DFT results

Q: What does r2SCAN with half a core hole give for an O atom (neighbours Ga at 1.84 Å (which has 4 O), Zn at 1.88 Å (3 O), In at 2.15 Å (5 O); 2.98 Å from the defect) at an O vacancy (charge +2; the missing O was bonded to 1 In, 1 Ga and 1 Zn; nearest metals In at 2.2 Å, Zn at 2.2 Å, Ga at 2.8 Å, Zn at 3.1 Å and In at 3.5 Å) in InGaZnO4 in a low-density amorphous state at 5.24 g/cm³ (1 eV broadening, energy scale calibrated to ZnO's measured peak) (remark: such values missed their lab check; a learned potential made the glass; includes a lasting rearrangement of the glass)?
A: The O K-edge onset energy (σ = 0.25 Mb) is 532.05 eV, the normalized first moment of the O K-edge XAS spectrum over 528–548 eV is 538.87 eV, the O K-edge XAS peak position (1st of 3 peaks) is 533.7 eV, the photon energy of O K-edge absorption peak 2 of 3 is 536.6 eV and the O K-edge absorption peak energy (3rd of 3 peaks) is 543.6 eV.